Computed values

| crystal | space group | system | functional | remark | result |
|---|---|---|---|---|---|
| SnSTe | - | nanosheet | HSE06+D3(BJ) | doubtful: this k-mesh is coarse for a metal | work function 5.08 eV |
| trigonal NbMoN2 | No. 164 | +1.6% biaxial strain in (0001), no Poisson relaxation | PBE | - | calculated band gap 0.00 eV |
| rhombohedral Si2CGe | No. 160 | -1.5% strain applied along the [0001] axis | PBE | - | lattice constant a 3.460 Å; lattice constant c 17.72 Å; density 3.818 g/cm³; mean distance to the nearest neighbour 2.039 Å; shortest distance from Ge to its first shell of neighbours 2.283 Å; longest distance from Ge to its first shell of neighbours 2.373 Å |
| Ca2MoFeSi2 | P-4m2 | at 6 GPa | PBEsol | - | change in volume -7.472 % |
| tetragonal SrAl2ZrO6 | No. 123 | - | PBEsol | - | hole mass (harmonic mean over directions) 0.773 m_e |
| tetragonal RuPt4 | No. 139 | +1.5% biaxial strain in (001), no Poisson relaxation | SevenNet-0 (machine-learned potential) | - | energy relative to the unstrained cell 11.17 meV/atom; mean in-plane stress, positive in tension 7.504 GPa |
| VO2 | - | sheet | PBEsol | - | mean distance to the nearest neighbour 1.930 Å; height between the outermost atoms 2.254 Å; lattice constant a 2.713 Å; mean distance from the V site to its 6 nearest neighbours 1.930 Å |
| Hf2ZrSnO8 | R3m | - | MACE-MPA-0 (machine-learned potential) | - | shear modulus (Hill average) 96.85 GPa; Young's modulus (Hill average) 256.0 GPa; elastic constant C11 372.6 GPa; elastic constant C12 149.9 GPa; elastic constant C13 205.5 GPa; elastic constant C33 290.7 GPa |